Crystal  Symmetry  System  Method  Result  lab value
CoFe4SiB2  I4/mcm  double counting: fixed, bands: r2scan, kelvin: 600  r2SCAN+DMFT at 600 K with a fixed double counting, paramagnetic  charge gap of the paramagnetic DMFT solution 0.0 eV; largest long-time local moment (z component, paramagnetic DMFT) 0.76 Bohr magnetons; largest DMFT instantaneous local moment m_inst along the spin quantisation axis 1.86 Bohr magnetons  -
LiLaTc2O6  R3  -  DFT-HSE06  net spin moment 0.0 μB per atom  -
Mn3O5 (manganese oxide)  P-1  -  r2SCAN+U  formation enthalpy -1.9 eV atom⁻¹  -
AlOsO4 (aluminum osmium oxide)  I41md  -  DFT-r2SCAN  bulk modulus K 250 GPa  -
MgFe4O5  C2/m  -  r2SCAN+U  net spin moment 0.0 μB per atom  -
Ag2InGe  Cmmm  -  DFT-r2SCAN  volume 20 Å3/atom  -
OsGaAl intermetallic  Fdd2  -  DFT-HSE06  computed E_gap 1.2 eV  -
BaSrTc2O6 (barium strontium technetium oxide)  P63/mmc  -  DFT-HSE06  volume 13 Å3/atom  -
AuSbO4  P21/m  -  DFT-r2SCAN  volume 13 Å3/atom  -
zircon-type yttrium orthovanadate  -  -  r2SCAN+rVV10  modulus of rigidity 53 GPa; modulus of elasticity 142 GPa  Young's modulus 133 GPa
Sr2PbTe3 (strontium lead telluride)  Immm  -  r2SCAN+rVV10  formation enthalpy -1.5 eV atom⁻¹  -
TlAuS2 (thallium gold sulfide)  Cmcm  -  DFT-HSE06  computed E_gap 0.9 eV  -
Fe2Ru3Al intermetallic  Cmmm  -  DFT-r2SCAN  modulus of rigidity 127 GPa; modulus of elasticity 321 GPa  -
Ti2V5Al  P4/mmm  -  PBEsol+DMFT at 600 K with a fixed double counting, paramagnetic  charge gap of the paramagnetic DMFT solution 0.0 eV; m*/m_DFT from DMFT 1.53; Sommerfeld coefficient γ per formula unit from DMFT 57.1 mJ/(mol K²); largest DMFT instantaneous local moment m_inst along the spin quantisation axis 2.08 Bohr magnetons; largest long-time local moment (z component, paramagnetic DMFT) 0.72 Bohr magnetons  -
NaZnAl2N3 (sodium zinc aluminum nitride)  Pbam  -  DFT-r2SCAN  volume 11 Å3/atom  -
HfCdMgLi2O5  C2  gap: HSE06, wavelength: 589, thickness: 500  r2SCAN with independent particles and HSE06's gap  polarization anisotropy of the absorption onset 0.48 eV; optical absorption coefficient α at 589 nm 0.00 per μm; maximum theoretical power conversion efficiency (PCE) of a solar absorber layer 500 nm thick 0.0 %; electronic contribution to the relative permittivity at the independent-particle level 3.62; Abbe's number 42.2  -